| Compound | Symmetry | Case | Functional | Remark | Result |
|---|---|---|---|---|---|
| LaPd$_{2}$Al$_{10}$ intermetallic | Fmmm, no. 69 | beryllium interstitial | r2SCAN | - | relaxation volume Ω$_{rel}$ of an interstitial beryllium atom 10.8 Å3; change in total cell magnetisation on addition of one beryllium atom 0.00 μB |
| Ti$_{7}$SiN$_{8}$ | Fm-3m, no. 225 | beryllium interstitial | r2SCAN | - | relaxation volume Ω$_{rel}$ of an interstitial beryllium atom 13.7 Å3; change in total cell magnetisation on addition of one beryllium atom 0.00 μB |
| ordered Hg$_{0.5}$Cd$_{0.5}$Te | R3m, no. 160 | beryllium interstitial | r2SCAN+rVV10 | - | relaxation volume Ω$_{rel}$ of an interstitial beryllium atom 5.0 Å3; change in total cell magnetisation on addition of one beryllium atom 0.00 μB |
| lutetium oxide (Lu$_{2}$O$_{3}$) | Ia-3, no. 206 | beryllium interstitial | r2SCAN | - | relaxation volume Ω$_{rel}$ of an interstitial beryllium atom 12.1 Å3; change in total cell magnetisation on addition of one beryllium atom 0.00 μB |
| scandium carbodiimide (Sc$_{2}$(CN$_{2}$)$_{3}$) | R-3c, no. 167 | beryllium interstitial | r2SCAN | - | relaxation volume Ω$_{rel}$ of an interstitial beryllium atom -9.7 Å3; change in total cell magnetisation on addition of one beryllium atom 2 μB |
| α-strontium metasilicate | C2/c, no. 15 | beryllium interstitial | r2SCAN | - | relaxation volume Ω$_{rel}$ of an interstitial beryllium atom 9.6 Å3; change in total cell magnetisation on addition of one beryllium atom 0.00 μB |
| Sr6Cu3N5 | P42mc | interstitial Be | r2SCAN | with one N atom pushed out of its site | relaxation volume Ω$_{rel}$ of an interstitial beryllium atom 29.6 Å3 |
| yttrium hexacyanocobaltate (YCo(CN)$_{6}$) | P6$_{3}$/mmc, no. 194 | beryllium interstitial | r2SCAN | - | relaxation volume Ω$_{rel}$ of an interstitial beryllium atom -5.2 Å3; change in total cell magnetisation on addition of one beryllium atom 0.00 μB |